DFT results

| Formula | Symmetry | System | Functional | Remark | log Dtr (or upper bound) for Na in the ideal lattice from DFT-corrected MLIP MD at T = 600 K [cm²/s] | log₁₀ Na-ion conductivity (or upper bound) of the defect-free crystal at 600 K from MD with a DFT-corrected potential [S/cm] |
|---|---|---|---|---|---|---|
| Na3DyCl6 | P21/c | element: Na, temperature: 600, vacancies: 0 | PET-OMat corrected by r2SCAN+rVV10, by classical dynamics | an upper limit | -8.52 | -3.97 |